Simulation summary

[r²SCAN] RbKO in Pnma: magnetization M = 0.0 μ_B/atom
[r²SCAN] Ti2WNi in Fm-3m, cubic: magnetization M = 0.0 μ_B/atom